Computed values

Crystal	Space group	Case	Functional	Remark	Energy of substitution [eV]
Al9Sc2Mg	P4/mmm, no. 123	hafnium-on-scandium substitution, 1 in 8	hybrid DFT (HSE06)	-	0.26
Al2Ni2Sc	P4/nmm, no. 129	lutetium-on-scandium substitution, 1 in 8	r2SCAN+SOC	doubtful: it includes the strain energy of another functional's geometry	-0.19
Co7Zr4Ge6	Im-3m, no. 229	iron-on-germanium substitution, 1 in 12	r2SCAN+rVV10	-	1.84
Pt3Ni5Ge3Si5	Cm	Ag substituting for Ni (next to 3 Ge, 3 Ni, 1 Pt and 3 Si), 1 in 10	DFT (r2SCAN)	-	2.25
Sr4Zn2AlSi5	P-6m2	Ag substituting for Zn, 1 in 6	DFT (r2SCAN)	doubtful: the cells may differ in a second way, such as a distortion that only some of them made, so their differences needn't come from the stated change	0.38
Al3B3As4Sb2	P3m1, no. 156	silicon-on-arsenic substitution (site 2 of 4), 1 in 12	DFT (PBEsol)	-	0.00
Hg2CdSTe2	Cm, no. 8	magnesium-on-cadmium substitution, 1 in 6	DFT (PBEsol)	-	-1.18
In6PAs2Sb3	P3m1, no. 156	silicon-on-arsenic substitution (site 2 of 2), 1 in 6	DFT (PBEsol)	-	1.17